DFT results

1. GaAuSr4 (P4/mmm, No. 123): MACE-MPA-0 (machine-learned potential) elastic stiffness c44 11.83 GPa, polycrystalline Poisson's ratio ν (Hill average) 0.244, polycrystalline longitudinal elastic wave velocity v_l 2.955 km s⁻¹, transverse sound velocity v_t of the polycrystalline aggregate 1.720 km s⁻¹, Debye temperature (elastic) 170.1 K
2. RuBiSe (P21/c): HSE06 computed lowest direct bandgap 1.037 eV
3. LuYO4 (C2/m, No. 12): PBEsol incompressibility 163 GPa
4. VGa3O7 (R3m, No. 160), +2% biaxial strain in (11-20), no Poisson relaxation: r2SCAN (remark: without LO-TO splitting) maximum zone-center phonon frequency (no LO-TO splitting) 990 cm^-1
5. zinc-blende ZnS (F-43m, No. 216), under uniaxial strain of +1% in the [110] direction: HSE06 computed lowest direct bandgap 3.350 eV; vs experiment: unstrained ZnS (sphalerite, F-43m): band gap 3.6 eV
6. Sc3Zn2Cd (P4/mmm): HSEsol computed band gap E_g 0.0 eV
7. Al4PtRu3 (Pmmm, No. 47): PBEsol lowest zone-center optical phonon frequency (negative if imaginary) 101.2 cm^-1, electron-phonon coupling parameter 0.275, average distance an electron travels between collisions at 300 K 12.12 nm
8. CuHfGe (P-6m2, No. 187): optB88-vdW ΔE_f -0.4 eV per atom
9. BaSeWO6 (P3, No. 143): r2SCAN static dielectric constant ε_0 16
10. AuCo3Ca2 (R-3m, No. 166): r²SCAN+SOC D(E) averaged from about 0.2 eV below to about 0.2 eV above E_F 0.595 states/eV per atom, largest on-site spin moment 1.651 μ_B, maximum absolute local orbital moment 0.064 μ_B
11. NaLaPbSeTe2 (Cmcm, No. 63): r2SCAN computed lowest direct bandgap 1.734 eV
12. LaZn2Ga3 (P6/mmm): LAK ΔE_f -0.4 eV per atom
13. CaMgC3 (Pmn21): HSE06 computed lowest direct bandgap 2.558 eV
14. CoRuHfSc (F-43m, No. 216): PBEsol ΔE_f -0.5 eV per atom
15. IrNaS2 (R3m, No. 160): PET-OMat-S (machine-learned potential) volume per atom 18 A^3/atom
16. K2NaI3 (I4/mmm, No. 139): PBEsol hole effective mass (harmonic mean over directions) 0.994 mₑ, modulus of rigidity (Hill average) 6.74 GPa, VRH Young's modulus 17.28 GPa, elastic stiffness c11 21.41 GPa, elastic stiffness c12 13.56 GPa
17. CaCs2H2F2 (I4/mmm, No. 139), pressurized to 1 GPa: PBEsol volume per atom 21 A^3/atom
18. ZnYBC (P4/nmm, No. 129): PBEsol D(E) averaged from about 0.2 eV below to about 0.2 eV above E_F 0.317 states/eV per atom, modulus of rigidity (Hill average) 81.29 GPa, VRH Young's modulus 201.6 GPa, elastic stiffness c11 226.6 GPa, elastic stiffness c12 106.8 GPa, elastic stiffness c13 55.15 GPa
19. ZnTa4GeC2 (P-6m2, No. 187): rSCAN D(E) averaged from about 0.2 eV below to about 0.2 eV above E_F 0.391 states/eV per atom
20. gamma-MoC (P-6m2): PBEsol+DMFT computed band gap E_g 0.0 eV; vs experiment: MoC (phase not stated): band gap 0 eV (a metal, no gap)
21. ordered AuIn0.5Al0.5SSe (C2, No. 5): r2SCAN ΔE_f -0.6 eV per atom
22. ordered Fr2KI0.5Br2.5 (Cm, No. 8): HSE06 (remark: doubtful: it includes the strain energy of another functional's geometry) excess enthalpy over a mechanical mixture of P-3m1 Fr2KI3 and P-3m1 Fr2KBr3 2.836 meV/atom
23. ordered In0.25Al0.75N (P3m1, No. 156), under uniaxial strain of +1% in the [0001] direction: PBEsol computed lowest direct bandgap 1.286 eV
24. Ga3Sc2La (P4/mmm, No. 123): SG4 volume per atom 20 A^3/atom
25. Y3N (R-3c): r2SCAN volume per atom 24 A^3/atom
26. Sr2Mg3O5 (Immm), -0.8% uniaxial strain along [001]: AK13 computed lowest direct bandgap 3.702 eV
27. Ta2CSi (Pmc2_1, No. 26): r²SCAN+D3(BJ) ΔE_f -0.2 eV per atom
28. ordered Cd0.8Zn0.2S (I-4m2, No. 119): SevenNet-l3i5 (machine-learned potential) elastic stiffness c44 23.16 GPa, polycrystalline Poisson's ratio ν (Hill average) 0.365, polycrystalline longitudinal elastic wave velocity v_l 4.175 km s⁻¹, transverse sound velocity v_t of the polycrystalline aggregate 1.923 km s⁻¹, Debye temperature (elastic) 220.9 K
29. Mg6La4CdAg (Fmm2): PBEsol (remark: without LO-TO splitting) maximum zone-center phonon frequency (no LO-TO splitting) 251 cm^-1
30. MgPbS2 (C2/m, No. 12): r²SCAN+rVV10 volume per atom 22 A^3/atom
31. Ga5P3Sb2 (R3m), +3% biaxial strain in the (11-20) plane, other dimensions held: PBEsol strain energy E_s 19.96 meV/atom, mean biaxial stress (tension positive) 4.300 GPa
32. NbIr (P4/mmm), +0.8% biaxial strain in the (110) plane: N12 D(E) averaged from about 0.2 eV below to about 0.2 eV above E_F 0.838 states/eV per atom, Fermi-surface average of v_F 6.031 10⁵ m/s, strain energy E_s 1.593 meV/atom, mean biaxial stress (tension positive) 2.184 GPa